DFT results

| Compound | Symmetry | Case | Functional | Remark | Result |
|---|---|---|---|---|---|
| monoclinic HfO2 | P21/c | (010) surface, 10.3 Å film | DFT-PBEsol | - | VBM depth below vacuum 3.64 eV |
| Ni8GeSi7 | Cm | Ag substituting for Ni (site 4 of 6), 12.5% Ag | DFT (r2SCAN) | - | length of lattice vector a 11.40 Å; lattice constant c 5.271 Å; ⟨dNN⟩ (dopant site, 10-fold coordination) 2.603 Å; relative change in volume per atom 5.034 % |
| Cu2Zn | Cmcm | - | PET-MAD-S 1.6 (machine-learned potential) | - | heat of formation -0.10 eV/atom |
| WCr2Si6 | C222 | - | MACE-MPA-0 (machine-learned potential) | - | lowest zone-center optical phonon frequency (negative if imaginary) 158.0 cm-1 |
| Mg8S7Se | P3m1 | neutral Mg vacancy defect (site 8 of 8), 48-atom cell | DFT-PBEsol | - | calculated largest spacing between adjacent energy levels near the Fermi level 2.762 eV; calculated HOMO-LUMO energy gap ΔEHL 0.000 eV |
| La3Y3TaNbO14 | P1 | - | DFT-PBE | doubtful: it includes the strain energy of another functional's geometry | heat of formation -3.36 eV/atom |
| Sb4STe5 | P1 | Cl-for-Te substitution (site 3 of 5), 1 in 15 | PBE+D3(BJ) | - | length of lattice vector a 4.246 Å; unit cell dimension b 7.305 Å; lattice constant c 10.06 Å; ⟨dNN⟩ (dopant site, 3-fold coordination) 2.930 Å; relative change in volume per atom -0.216 % |
| TiAl2GaO6 | R3 | - | DFT (r2SCAN) | doubtful: it includes the strain energy of another functional's geometry | mixing energy relative to TiAl3O6 and TiGa3O6 in the R3 structure 7.562 meV/atom |